Computed values

* hexagonal Ti6NiAl2 in P-62m: DFT (r2SCAN) 3d-projected local density of states at the Fermi level per eV per titanium atom 1.16, 3d-projected local density of states at the Fermi level per eV per nickel atom 0.30, 3p-projected local density of states at the Fermi level per eV per aluminum atom 0.25
* orthorhombic Rb2AuTaS4 in Fddd: r²SCAN+rVV10 number of 4p electrons per rubidium atom in filled states 6.0, rubidium 4p band centre (filled states only, valence band top at zero) -11.04 eV, number of 5d electrons per gold atom in filled states 9.5, gold 5d band centre (filled states only, valence band top at zero) -3.89 eV, number of 5d electrons per tantalum atom in filled states 3.8, number of 3p electrons per sulfur atom in filled states 4.7
* cubic Ca2NF in Fd-3m: DFT (r2SCAN) splitting of the top two valence bands 0.00 eV
* cubic Ca2AuP in Fm-3m: hybrid DFT (HSE06) calculated minimum direct energy gap 0.62 eV, calculated Eg^SOC 0.33 eV, calculated lowest direct bandgap including spin-orbit interaction 0.33 eV